Crystal	Case	Method	Remark	Height above the adsorbate-free surface's top heavy atom [Å]
OH-terminated m-HfO2(-111) (terminal OH: 2.3 nm⁻², bridging OH: 2.3 nm⁻²)	Hf atom (in C9H16HfN2; bonded to 2 N and 6 C, and to 2 O of the surface) of the adsorbed product of the step O-Hf(C5H5)(NMe2)2* + O → O-Hf(C5H5)(NMe2)(NMeCH2)* + OH (earlier: HfCp(NMe2)3 binds at O-H and loses NMe2 as HNMe2), 0.76 nm⁻² coverage	r2SCAN+rVV10	the product may have lower forms	1.0